DFT results

Within SevenNet-l3i5 (machine-learned potential), BaPdSnSi₂ (barium palladium tin silicide) (space group I4mm) is found to have a bulk modulus B_0 of 62 GPa.
Within MACE-MPA-0 (machine-learned potential), VCr3 (space group Immm) is found to have a bulk modulus B_0 of 233 GPa.
intermetallic WIrTiAl (space group F4̄3m) was studied in HSE06, where its bulk modulus B_0 equals 226 GPa.
Within LDA, InGeO₃ (space group P3̄1m) is found to have a bulk modulus B_0 of 116 GPa.
Rb₂K₂BeAs₂ (rubidium potassium beryllium arsenide) (space group R3̄m) was studied in PBE0, where its bulk modulus B_0 equals 16 GPa.
YIrAl₄Si₂ (yttrium iridium aluminum silicide) (space group P4/mmm) was studied in PET-OMAD-S (machine-learned potential), where its bulk modulus B_0 equals 105 GPa.
Within PET-OMAD-S (machine-learned potential), AlTaO₄ (aluminum tantalate) (space group P2/c) is found to have a bulk modulus B_0 of 216 GPa.
Within PBEsol, B₂CTe (space group I4̄2d) is found to have a bulk modulus B_0 of 175 GPa.
RuPt7 (space group Fm-3m) was studied in PET-OMAD-S (machine-learned potential), where its bulk modulus B_0 equals 280 GPa.
Within PBEsol, HfZr₂NbN₄ (hafnium zirconium niobium nitride) (space group P3m1) is found to have a bulk modulus B_0 of 284 GPa.
In3AlP2Sb2 (space group Pmm2) was studied in PET-MAD-S 1.6 (machine-learned potential), where its bulk modulus B_0 equals 55 GPa.
Within HSE03, intermetallic Ta₅Mo (space group P3̄m1) is found to have a bulk modulus B_0 of 214 GPa.